Calculations on Ti$_3$Ru$_4$Sn in Pmmm, #47 with r²SCAN yield a worst-axis ρ$_{0λ}$ of 86.1 ×10⁻¹⁶ Ω m².
With r²SCAN, we obtain for Ca$_4$RhCu in C2/c, #15 a worst-axis ρ$_{0λ}$ of 30.6 ×10⁻¹⁶ Ω m².